Calculated properties

Q: What does r2SCAN + dilute-defect thermodynamics with r2SCAN vibrations give for Al vacancy in Al3Ta [I4/mmm] (site of multiplicity 2 and symmetry 4/mmm, D022 structure) (remark: this method missed its lab check on diffusion in compounds)?
A: The log10 of the equilibrium concentration per lattice site at 400 °C (stoichiometric crystal) is -12.7, the log10 of the equilibrium concentration per lattice site at 400 °C (0.2 at.% excess Al) is -15.2 and the log10 of the equilibrium concentration per lattice site at 400 °C (0.2 at.% excess Ta) is -10.8.

Task: estimate the PBEsol + dilute-defect thermodynamics with r2SCAN vibrations result for a missing Si atom in hexagonal TaSi2 [P6_222] (remark: the same calculation in r2SCAN missed its lab check on diffusion in compounds).
Answer: log10 of the equilibrium concentration per lattice site at 400 °C (stoichiometric crystal) -15.2, log10 of the equilibrium concentration per lattice site at 400 °C (0.2 at.% excess Si) -21.6 and log10 of the equilibrium concentration per lattice site at 400 °C (0.2 at.% excess Ta) -8.7

Task: estimate the r2SCAN + dilute-defect thermodynamics with r2SCAN vibrations result for interstitial Rh in Rh [Fm-3m] (in an open site, not as a dumbbell, lowest such form found) (remark: not checked against measurements).
Answer: log10 of the equilibrium concentration per lattice site at 400 °C -39.7

Q: What does PBEsol + dilute-defect thermodynamics with r2SCAN vibrations give for interstitial Si in orthorhombic HfSi [Pnma] (lowest-energy non-dumbbell interstitial found, in an open site) (remark: not checked against measurements)?
A: The log10 of the equilibrium concentration per lattice site at 400 °C (stoichiometric crystal) is -31.4, the log10 of the equilibrium concentration per lattice site at 400 °C (0.2 at.% excess Hf) is -46.1 and the log10 of the equilibrium concentration per lattice site at 400 °C (0.2 at.% excess Si) is -22.6.

Q: What does RPBE + dilute-defect thermodynamics with r2SCAN vibrations give for a missing Si atom in hexagonal NbSi2 [P6_222] (remark: the same calculation in r2SCAN missed its lab check on diffusion in compounds)?
A: The log10 of the equilibrium concentration per lattice site at 400 °C (stoichiometric crystal) is -15.7, the log10 of the equilibrium concentration per lattice site at 400 °C (0.2 at.% excess Nb) is -9.1 and the log10 of the equilibrium concentration per lattice site at 400 °C (0.2 at.% excess Si) is -22.0.

Task: estimate the r2SCAN + dilute-defect thermodynamics with r2SCAN vibrations result for interstitial Si in orthorhombic Rh2Si [Pnma] (Rh-site Si-Rh dumbbell, lowest-energy of those found) (remark: not checked against measurements).
Answer: log10 of the equilibrium concentration per lattice site at 400 °C (stoichiometric crystal) -26.5, log10 of the equilibrium concentration per lattice site at 400 °C (0.2 at.% excess Rh) -31.9 and log10 of the equilibrium concentration per lattice site at 400 °C (0.2 at.% excess Si) -16.2

Task: estimate the RPBE + dilute-defect thermodynamics with r2SCAN vibrations result for Hf on Al's site paired with interstitial Al in Al3Hf [I4/mmm] (lowest such form found, D022 structure) (remark: not checked against measurements).
Answer: log10 of the equilibrium concentration per lattice site at 400 °C (stoichiometric crystal) -14.6, log10 of the equilibrium concentration per lattice site at 400 °C (0.2 at.% excess Al) -22.3 and log10 of the equilibrium concentration per lattice site at 400 °C (0.2 at.% excess Hf) -10.5

Q: What does RPBE + dilute-defect thermodynamics with r2SCAN vibrations give for Zr on Al's site in Al3Zr [I4/mmm] (site of multiplicity 4 and symmetry -4m2, D023 structure) (remark: not checked against measurements)?
A: The log10 of the equilibrium concentration per lattice site at 400 °C (stoichiometric crystal) is -12.7, the log10 of the equilibrium concentration per lattice site at 400 °C (0.2 at.% excess Al) is -22.3 and the log10 of the equilibrium concentration per lattice site at 400 °C (0.2 at.% excess Zr) is -4.9.